DFT results

Al₈C₃N₄ (R3̄m, no. 166)
functional: r2SCAN meta-GGA
density of states at the Fermi level: 0.092 per eV per atom

Hf₃Zr₂Rh₃ (Immm, no. 71)
functional: r2SCAN meta-GGA
density of states at the Fermi level: 0.57 per eV per atom

CaIr₂Si (I4₁/amd, no. 141)
functional: r2SCAN meta-GGA
density of states at the Fermi level: 0.36 per eV per atom

Sr2Cu4As3P (P-4m2)
functional: r2SCAN meta-GGA
density of states at the Fermi level: 0.35 per eV per atom